We ran r2SCAN on YRuIr2B (P4/mmm, tetragonal) and found that its imaginary part of the interband dielectric function at 0.5 eV is 18, its imaginary part of the interband dielectric function at 0.75 eV is 31, its imaginary part of the interband dielectric function at 1 eV is 21, its imaginary part of the interband dielectric function at 1.25 eV is 14, its imaginary part of the interband dielectric function at 1.5 eV is 13 and its imaginary part of the interband dielectric function at 2 eV is 15. When Co3Ir (I4/mmm, tetragonal) is calculated with r2SCAN, the worst-axis resistivity scaling figure of merit ρ0 × λ is 7.90 ×10⁻¹⁶ Ω m² and the transport spin polarization is 15 %. When V5Ga4 (I4/mmm, tetragonal) is calculated with r2SCAN, the Fermi-level DOS projected onto V 3d orbitals (per eV per V atom) is 0.67, the Fermi-level DOS projected onto Ga 4s orbitals (per eV per Ga atom) is 0.023 and the Fermi-level DOS projected onto Ga 4p orbitals (per eV per Ga atom) is 0.13. We ran r2SCAN on Hf4GeC2P (P-6m2) and found that its shortest Hf–C bond length is 2.29 Å, its shortest Hf–P bond length is 2.62 Å and its shortest Hf–Ge bond length is 2.85 Å. When NiCuAu6 (I4/mmm, tetragonal) is calculated with r2SCAN, the unscreened free-electron (Drude) plasma energy is 6.62 eV, the lowest of the three principal unscreened plasma energies is 6.12 eV, the plasmonic figure of merit −ε′/ε″ at 633 nm is 1.1, the solar-weighted absorptance of an optically thick sample is 28 %, the fraction of daylight transmitted by a 10-nm-thick film is 33 % and the spectral width of the indefinite-permittivity range is 0.00 eV. We ran r²SCAN+rVV10 on AuN2Te (P-1) and found that its m*_DOS,h is 3.9 mₑ, its effective valence band density of states (300 K) is 2e+20 cm^-3 and its energy separation ΔE to the next valence band is 0.04 eV. We ran r²SCAN+rVV10 on Ba2Mg2Bi3 (C2/m, monoclinic) and found that its hydrostatic pressure coefficient of the energy gap is 17.7 meV/GPa, its calculated slope of Eg versus the natural logarithm of volume is -0.60 eV, its calculated V(∂Eg^dir/∂V) is -0.59 eV and its incompressibility K is 33.9 GPa. We ran r2SCAN on Fe4NiPd15 (P4/mmm, tetragonal) and found that its average QTAIM charge of Fe is 0.85 e, its average QTAIM charge of Ni is 0.39 e and its average QTAIM charge of Pd is -0.25 e. When EuCu4P3 (P4/mmm, tetragonal) is calculated with r2SCAN, the R at λ = 450 nm is 43 %, the R at λ = 550 nm is 34 %, the R at λ = 633 nm is 34 % and the R at λ = 650 nm is 34 %. We ran r2SCAN on Ca2Pd4Ga3Ge (P-4m2, tetragonal) and found that its CIELAB lightness L* is 88, its a* is -1, its CIELAB b* is 11 and its metric chroma C*ab is 11. We ran r2SCAN on V4C2SbS (P-6m2, hexagonal) and found that its DOS(EF) is 0.61 per eV per atom. When graftonite-type manganese(II) phosphate (P21/c, monoclinic) is calculated with r²SCAN+U shifted to the HSE06 gap, the direct-transition absorption onset at α = 1 × 10⁴ cm⁻¹ is 5.53 eV, the calculated E_onset − Eg is 1.25 eV, the direct-transition absorption onset at α = 10 × 10⁴ cm⁻¹ is 6.94 eV, the direct absorption coefficient at 589 nm is 0.00 per μm and the η_max of an ideal 0.5 μm thick solar cell (direct transitions only) is 0.0 %.